Calculated properties

gas-phase dissociative ionization e⁻ + Ta(NEt)F3 → Ta(NEt)F2⁺ + F + 2 e⁻ | B2GP-PLYP-D3(BJ)//ωB97X-D3(BJ) (remark: not checked against measurements) | Eth (thermochemical, 0 K): 14.35 eV
12-formula-unit anatase TiO2 cell containing 2 Nd_Ti and 1 oxygen vacancy (V_O), minimum-energy configuration among those examined, symmetry P1, at zero applied stress, ideal anatase axes ordered a ≤ b | PBEsol on r2SCAN+rVV10 geometries (remark: this method missed its lab check; the anatase cell is partly reconstructed) | optical relative permittivity parallel to a: 5.60 | ε∞ (E ∥ b): 5.73 | optical permittivity ε∞ along c: 5.37
amorphous In-Ga-Zn oxide (In:Ga:Zn = 1:1:2), In atom (with a share of the trapped electrons; neighbours O at 2.20, 2.21, 2.31, 2.34 and 2.39 Å; nearest metal Zn at 2.95 Å; 2.98 Å from the defect) at interstitial H (charge -1; as a hydroxyl; nearest metals Zn at 2.4 Å, Zn at 2.4 Å, Zn at 2.5 Å, Ga at 2.8 Å and In at 3.0 Å) | LAK on r2SCAN geometries (remark: such values missed their lab check, which had only other elements; a learned potential made the glass; it may ionize in a larger cell; metals trap two of the electrons, and in HSE06 such forms are almost never as stable as charge +1; the sign means little, as η is near 1) | ¹¹⁵In NQCC (C_Q): -137 MHz | EFG asymmetry parameter η: 0.87
gas-phase reaction MoCpEt(CO)3 + H2 → MoCpH(CO)3 + C2H6 | PBE0-D3(BJ) (remark: not checked against measurements; oxidative addition wasn't searched) | apparent enthalpy barrier of the single step at 298 K, relative to infinitely separated reactants: 181.6 kJ mol⁻¹ | ΔS^‡ of the elementary step at 298 K and 1 bar, vs. separated reactants: -101 J/(mol K)